DFT results

ordered AuBr0.5I0.5 (#113) by rVV10 (remark: without LO-TO splitting) -> maximum zone-center phonon frequency (no LO-TO splitting) 213 cm-1
HfPtRuSc (#216), on the lattice of ScHfRuCo by SOGGA -> calculated band gap 0.00 eV
AlCuNiPd (#119) by GGA-PBEsol -> Debye characteristic temperature from elastic data 410.8 K
ordered PbSe0.5Te0.5 (#129), +2.4% biaxial strain in the (001) plane by PET-OMat-S (machine-learned potential) (remark: without LO-TO splitting) -> maximum zone-center phonon frequency (no LO-TO splitting) 125 cm-1
Br5Cs2IZr (#107), -1.6% biaxial strain in the (100) plane by r²SCAN -> lattice parameter c 10.97 Å, ρ 4.296 g/cm³, avg. NN distance rNN 2.940 Å, d_min(I–first shell) 2.885 Å, maximum first-shell I–neighbour separation r_max 2.885 Å, strain perpendicular to the (100) plane 1.234 %
ordered Mg0.5Cd0.5Te (#38) by r²SCAN -> mean atomic volume 35.0 A^3/atom
AgCa2 (#139) by r²SCAN -> electrical resistivity at 300 K 12.8 μΩ cm
ordered Al0.6Ga0.4P0.2As0.8 (#44), at 1 GPa by PET-OMAD-S (machine-learned potential) -> wavenumber of the lowest-lying optical phonon at the Brillouin zone centre (negative if imaginary) 61.55 cm-1
AcNaPb2SSe3 (#71) by GGA-PBEsol -> hole effective mass mh* harmonically averaged over directions 0.124 m₀, GH 25.27 GPa, Young's modulus E in the Hill approximation 64.89 GPa, maximum zone-centre phonon frequency ω_max of the modelled cell 188.7 cm-1, excess enthalpy over a mechanical mixture of I4/mmm NaAcPb2S4 and I4/mmm NaAcPb2Se4 1.261 meV/atom, VRH Poisson's ratio 0.284
Ge3SSeTe4 (P3m1) by rVV10 -> calculated band gap 0.00 eV
CSc2 (#141), on the lattice of Sc2O by GGA-PBEsol -> calculated band gap 0.00 eV
ordered Sc0.75Al0.25N (#221), at 2 GPa by r²SCAN -> wavenumber of the lowest-lying optical phonon at the Brillouin zone centre (negative if imaginary) -115.6 cm-1
NaLiHg2I6 (Cm) by r²SCAN -> unit-cell edge length a 19.39 Å, b 4.564 Å, lattice parameter c 8.899 Å, ρ 5.146 g/cm³, avg. NN distance rNN 2.854 Å, lattice parameter β (conventional cell) 102.2 degrees
ordered Cd0.25Hg0.5Zn0.25S (#38) by HISS -> mean atomic volume 23.8 A^3/atom
MoPd2 (#63) by SevenNet-l3i5 (machine-learned potential) -> mean atomic volume 15.2 A^3/atom
ordered GaP0.75As0.25 (#215) by PBEsol+D3(BJ) -> calculated band gap 1.19 eV [observed: GaP0.75As0.25 (alloy, F-43m): band gap 2.12 eV (300 K, indirect, single-crystal epitaxial film, optical measurement)]